Calculated properties

compound & space group & system & method & remark & result \\
\hline
elementary step Al(CH$_{3}$)$_{3}$* → Al(CH$_{3}$)$_{2}$* + CH$_{3}$* over the Al termination of Al$_{3}$Ti(110) covered by an additional 17.1 Al atoms per nm² & - & 1.4 nm² cell & rev-vdW-DF2 & this method puts whole depositions too far uphill & Δ$_{r}$E for separately adsorbed species -0.10 eV \\
amorphous Ga-Zn oxide (Ga:Zn = 1:1) & - & O atom (bonded to 2 Ga and 1 Zn; 3.86 Å from the defect) at an O vacancy holding one H (charge -1; as H on metal; the missing O was bonded to 2 Ga and 1 Zn; nearest metals Zn at 1.7 Å, Ga at 1.9 Å, Zn at 2.5 Å, Zn at 3.0 Å and Ga at 3.1 Å) & HSE06 on r2SCAN geometries & such values missed their lab check; a learned potential made the glass; metals trap two of the electrons; includes a lasting rearrangement of the glass & ¹⁷O C_Q 6.27 MHz \\
SiMe3(NMe2) adsorbed on bare TiC(100) & - & coverage 0.82 per nm², intact & vdW-DF2 & the same calculation in r2SCAN+rVV10 missed its lab check & adsorbate binding energy E$_{b}$ (more negative = stronger binding) -0.72 eV \\
ZnO (P63mc) with Mn on 6.25% of the Zn sites (2.6×10²¹ cm⁻³) & - & periodic array of neutral dopants, at the undoped r2SCAN lattice, no spin-orbit coupling & LAK on r2SCAN geometries & not checked against measurements; one dopant per cell can't show mixed charge states & free-carrier-to-dopant ratio n$_{free}$/N$_{dop}$ (carriers in host bands) 0.00 \\
layered hexagonal (held flat) ZnO with Be on 8.33% of the cation sites & - & clamped to the wurtzite phase's (0001) plane at -3% biaxial strain, one quasi-random Zn44Be4O48 cell & r2SCAN & not checked against measurements & relative energy with respect to the wurtzite film 334.9 meV per formula unit \\
hexagonal MoP & P-6m2 & C interstitial defect (C$_{\mathrm{i}}$), under 1 bar each of CH4 and H2, if no compound forms & RPBE on rescaled r2SCAN geometries & not checked against measurements & log10 of the carbon solubility (atoms per host atom) at 100 °C -59.1; log10 of the carbon solubility (atoms per host atom) at 400 °C -30.5; log10 of the carbon solubility (atoms per host atom) at 800 °C -16.9 \\
uncoated wurtzite-phase ZnO (10-10) & - & ordered monolayer of the phosphonic acid C11H23O3P (R-PO(OH)2 → RPO3H* + H*, R = undec-10-enyl, H* on a surface anion) & r2SCAN+rVV10 on rev-vdW-DF2 geometries & this kind of calculation missed its lab check; at one density or more, a proton has passed between the heads, so the equation gives their average form; at one density or more, protons moved, so the layer isn't quite the equation's product & grafting density giving the lowest per-molecule energy (of 2.39, 2.98 and 3.98) 2.39 molecules/nm² \\
gas-phase ligand exchange Ti(CH3)2CpCl + Al(CH3)3 → Ti(CH3)3Cp + Al(CH3)2Cl & - & - & PBE0-D3(BJ)//ωB97X-D3(BJ) & not checked against measurements & enthalpy of reaction at 298 K 33.7 kJ mol⁻¹ \\
non-crystalline In-Zn oxide of metal composition In:Zn = 5:1 & - & O atom (bonded to 3 In and 1 Zn; to 3 In without the defect; 3.05 Å from the defect) at an O vacancy (charge 0; the missing O was bonded to 4 In; nearest metals In at 1.9 Å, In at 2.3 Å, In at 2.5 Å, In at 2.7 Å and Zn at 3.1 Å) & r2SCAN & not checked against measurements; a learned potential made the glass; it may ionize in a larger cell; with the core hole its sign may differ & initial-state O 1s core-level binding energy shift relative to the O average in the defect-free film -0.01 eV; initial-state O 1s core-level binding energy shift relative to the same atom in the defect-free structure 0.21 eV \\
am-HfO$_{2}$ with a surface OH concentration of 6.7 per nm² & - & Si atom (bonded to 3 H and N) of intact adsorbed SiH3(NEt2), coverage 0.84 per nm² & r2SCAN+rVV10 & one small patch, and a learned potential made the glass & shortest Si–H bond length 1.47 angstrom; longest Si–H bond length 1.49 angstrom; Si-N bond distance 1.78 angstrom; vertical distance above the highest heavy atom of the adsorbate-free surface -0.9 angstrom \\
CH$_{2}$N(a) → CH$_{2}$(a) + N(a) on the Al-terminated (10-11) face of Ni$_{2}$Al$_{3}$ & - & - & harmonic transition-state theory on RPBE//rev-vdW-DF2 & a structure isn't fully relaxed & log10(k$_{f}$/s⁻¹) at 200 °C 3.3; log10(k$_{f}$/s⁻¹) at 300 °C 5.1; log10(k$_{f}$/s⁻¹) at 400 °C 6.5; lg(k$_{rev}$/s⁻¹) at 300 °C, site-normalised, unit coverages -6.5 \\
regular Si atom (as a self-trapping site) near the interface of amorphous SiO2 on amorphous InGaZnO4 & - & 0.1 Å into the amorphous InGaZnO4 from interface 2, at a site bonded to 4 O & r2SCAN & one site in one model; shallow levels aren't counted & equilibrium charge state over the entire bandgap of amorphous InGaZnO$_{4}$ 0.00 e \\
cubic Al$_{3}$Sc & Pm-3m & randomly placed In atoms on Al sites, 5.8 per 100 lattice sites, or 8% of the Al sites & PBEsol & - & RMS atomic displacement from lattice sites 0.05 angstrom; largest principal lattice strain in any cell vs. the perfect crystal at the same volume (±2 points) 0.1 % \\
near-interface H interstitial in the o-Hf$_{0.5}$Zr$_{0.5}$O$_{2}$(100)/a-Al$_{2}$O$_{3}$ stack & - & 3.5 Å into the amorphous Al2O3 from interface 1, bonded to 1 O at charge +1, bonded to 2 Al at charge -1 & HSE06 & one site in one model; this method missed its lab check & isotropic H-1 hyperfine coupling constant of the atom with the largest spin density, charge state 0 1040.7 MHz \\
GaN(10-10) with one NH$_{2}$ on each surface Ga atom and one H on each surface N atom & - & Cl atom (no bond to the surface; accepting 5 H bonds from N) of reacted HCl (split into Cl (with no bond to the surface) and H (on N)), coverage 1.01 per nm² & PBEsol ΔSCF on r2SCAN+rVV10 geometries & not checked against measurements; other products may be lower & E$_{B}$(Cl 2p3/2) − E$_{B}$(Cl 2p3/2, Cl bonded to H in HCl gas) -5.91 eV \\
monoclinic YAl$_{3}$N$_{4}$ & Cm & Bi replacing Y (Bi$_{\mathrm{Y}}$), an ordered alloy & r2SCAN with HSE06 band edges & - & ZPL of the conduction-band-to-defect transition (initial charge state +2) 2.10 eV; reorganisation energy λ for electron capture by a centre of charge +2 0.70 eV; ⟨ħω⟩ (e⁻ capture, initial q = +2) 80 meV; Huang–Rhys factor (lower bound) for electron capture in the +2 charge state 8.7; classical ΔE$_{b}$ for nonradiative electron capture at charge +2 0.70 eV; emission linewidth at 300 K for electron capture by the +2 charge state 0.58 eV \\
the reaction cyclo[CH(O)CH2CH2CHCHCH2CH2CH]* → cod* + O* on Ir(100) & - & cod: 1,5-cyclooctadiene & RPBE//rev-vdW-DF2 & not checked against measurements & Δ$_{r}$E for separately adsorbed species -0.72 eV \\
bulk InSb (F-43m) in which 1.56% of the indium sites are occupied by tin (impurity density 2.3×10²⁰ cm⁻³) & - & periodic array of neutral dopants, at the undoped r2SCAN+rVV10 lattice, no spin-orbit coupling & r2SCAN & not checked against measurements & number of conduction electrons per impurity atom 1 \\
the reaction SiH3I* → SiH3* + I* on Ni/Si-terminated NiSi(010) (axes b < a < c) & - & - & harmonic transition-state theory on RPBE//rev-vdW-DF2 & it probably has a faster way to split & log10(k$_{f}$/s⁻¹) at 200 °C 12.1; log10(k$_{f}$/s⁻¹) at 300 °C 12.2; log10(k$_{f}$/s⁻¹) at 400 °C 12.3; log10 of the reaction probability per incident gas molecule at 300 °C -2.6 \\
cubic Y$_{2}$O$_{3}$ & Ia-3 & Cu replacing Y (Cu$_{\mathrm{Y}}$), charge +2, spin 1, on the Y site with 6 O at a mean 2.28 Å, about C1 symmetry, nucleus: O with 1 Cu at 1.88 Å and 3 Y at 2.29 to 2.40 Å, 3.05 Å from the atom with the most spin & HSE06 & a lower, rearranged state exists & Fermi contact hyperfine coupling a$_{iso}$ of ¹⁷O -1.13 MHz; anisotropic part b of the ¹⁷O hyperfine interaction (A∥ = a$_{iso}$ + 2b) -2.12 MHz; eQV_zz/h at the ¹⁷O nucleus -7.09 MHz; EFG asymmetry parameter η 0.24; site spin magnetisation (Voronoi-cell integration) 0.022 electrons; site-projected net spin of p character (PAW sphere) 0.020 electrons \\
bare θ-TaN(0001), ending in Ta & - & ordered monolayer of the thiol C6H6S (R-SH → RS* + ½ H2, R = phenyl), 3.36 molecules per nm², 1 per cell & BEEF-vdW on rev-vdW-DF2 geometries & this kind of calculation missed its lab check; such changes were mostly too negative; a ring has leant over, and binds through its carbons & work function change upon coating -1.75 eV \\
beta-Ga$_{2}$O$_{3}$ & C2/m & O vacancy defect next to Ca replacing Ga (Vac$_{\mathrm{O}}$–Ca$_{\mathrm{Ga}}$), on the Ga site with 4 O neighbours at a mean 1.84 Å and the O site with 3 Ga neighbours at a mean 1.91 Å, net spin 2 μB at charge +3 and 1 μB at charge +2 & DD-r2SCAN & such values missed their lab check & vertical luminescence energy for conduction-band electron capture, initial defect charge +3 2.92 eV \\
one Mo atom inserted into a silicon-rich a-SiN:H network containing 13% hydrogen & - & charge 0, mean over cells & DD-PBE0 on r2SCAN geometries & not checked against measurements; the glass is a bond-switching model; a lower path may be missing & migration barrier over 10 Å from the lowest-energy site 3.60 eV \\
initially adsorbate-free Al(110) slab with Br added at an areal density of 4.4 nm⁻² & - & recoil ejection of AlBr from the surface, kick along the outward normal to the group AlBr as a whole, which has 7 Al-Al bonds to the surface and whose Al lies 2.31 Å below the highest atom, 0.90 nm² cell at 0 K & RPBE on r2SCAN geometries & the same calculation in r2SCAN missed its lab check on differences between elements' cohesive energies & frozen-geometry removal energy E$_{rem}$ of neutral AlBr 1.81 eV \\
GB diffusion of C in the Σ5 (210)[001] symmetric tilt GB of fcc Au & - & - & RPBE & the same calculation in r2SCAN missed its lab check & E(substitutional C) − E(most stable C state there) 0.03 eV; energy of the C interstitial relative to the lowest-energy C configuration there 0.00 eV \\
Mg-substituted wurtzite ZnS (16.7% cation-site substitution) & - & stress-free, one quasi-random Zn40Mg8S48 cell & HSE06 on r2SCAN+rVV10 geometries & this method missed its lab check & calculated E$_{gap}$ (counting any defect levels) 3.64 eV \\
aqueous cleavage of the Ge-Ge bond of Ge(OH)$_{3}$-GeH$_{3}$ (a cluster model of germanium) by HF with H$_{3}$O⁺ & - & 3 further explicit waters, etchant at 1 mol/L, its parts already together, associative path & ωB97M-V/SMD//B3LYP-D4 & this method missed its lab check; the change with temperature is unreliable; ωB97M-V's barriers for Ge and SiGe are far above those from measured etch rates & maximum Gibbs energy rise from the reactants or any minimum to a later transition state at 80 °C 187.3 kJ mol⁻¹; log10 of the reaction rate per bond in 1/s from the Eyring equation at 80 °C with the preassociated etchant complex at 1 M -14.8 \\
amorphous TiSi2O6 & - & one Ne atom, at one cell's bottleneck, in a ring of 3 Ti, 4 Si and 7 O atoms, centred 2.04 Å from the nearest atom of the undisturbed glass, closest contact Ne to O 2.32 Å, at the transition state & r2SCAN+rVV10 & a learned potential made the glass & Bader charge on Ne -0.03 e; maximum host-atom displacement 0.32 angstrom; strain energy stored in the glass 0.16 eV \\
(101)-oriented alpha-cristobalite SiO$_{2}$ with 4.9 Q3 Si-OH surface sites per nm² & - & band of the O-H stretch of OH bonded to Si (mixed with the O-H stretch of OH bonded to B and Hf; 2 modes per cell) at the reacting site after the step B-O-H* + HfCl4 → B-O-HfCl3* + HCl (earlier: BCl3 binds at O-H and loses Cl as HCl, then H2O replaces the grafted group's Cl with OH, releasing HCl (twice)), 1.6 nm² cell & PBEsol & not checked against measurements; the product may have lower forms & surface-normal component of the infrared intensity per cell 18 km/mol \\
Ga at the Mo(110)/β-Si$_{3}$N$_{4}$(0001) coincidence interface & - & substituting for Mo 1.1 Å from the interface plane, one solute atom per 1.05 nm², matched at 15:2 surface cells, rotated by 19.5°, Si3N4 strained by 3.6% and 1.5% & r2SCAN & not checked against measurements; an idealized interface, with no sites tried inside the Si3N4 & E$_{seg}$ vs. substitutional solute in bulk Mo (E$_{seg}$ < 0: segregation favored) -0.48 eV \\
cubic TiN & Fm-3m & adsorbed atomic Cu on the (100) surface, unreconstructed, with the step along [010], on the vicinal (501) surface with terraces 10.5 Å wide, one Cu per 8.4 Å of step, with Cu in the terrace's middle, bonded to 1 N of the terrace and 3 Ti of the terrace & PBEsol & - & vertical distance above the unrelaxed terrace plane 1.93 angstrom; minimum Cu-N distance 1.97 angstrom \\
Ru(cyclo[CCHCHCHCHCH]) adsorbed on Ru/Si-terminated CsCl-type RuSi(110) precovered with 14.4 Si per nm² & - & 0.97 nm² cell & RPBE//rev-vdW-DF2 & the same calculation in rev-vdW-DF2 missed its lab check on clean surfaces; the surface itself rearranges & formation energy w.r.t. Ru(s) + CH$_{4}$(g) + H$_{2}$(g) 7.37 eV \\